Simulation summary

Compound; Case; Theory; Remark; log₁₀(r(oxidised Cu)/r(SiO2)), T = 150 °C; log₁₀(r(oxidised Cu)/r(SiO2)), T = 250 °C; log₁₀(r(oxidised Cu)/r(SiO2)), T = 350 °C
Cu2O(100) with 5.6 bridging OH per nm² (a model of copper's native oxide) versus amorphous SiO2 with 4.1 OH per nm²; initial uptake of dicarbonyl(cyclopentadienyl)cobalt with no inhibitor, precursor at 10 Pa; transition-state theory on rev-vdW-DF2//r2SCAN+rVV10 (no better than guessing on published processes); "this method missed its lab check on sticking probabilities; first steps on ideal surfaces, not a film's selectivity; one patch of a glass that a learned potential made; the slab has a lower form; this approach missed its lab check on selectivity; uptake on SiO2 may be too low; uptake on oxidised Cu may be too low"; 5.8; 4.4; 2.8